First-principles data

compound  space group  system  functional  remark  result
rhombohedral Sn3Si5  R3m  -  PBE  -  average DOS within approximately ±0.4 eV of the Fermi level 0.055 states/eV per atom
rhombohedral Zn3S2Se  R3  -  PBEsol  -  atomic volume 20 Å³/atom
MnB2  P6/mmm  neutral O interstitial, 24-atom cell, Mn-rich  SCAN  doubtful: it includes the strain energy of another functional's geometry  E_form 4.4 eV
rhombohedral GaBAsSb  R3m  (11-20) face, 3.8 Å thick  LDA  -  electron affinity (EA) 4.3 eV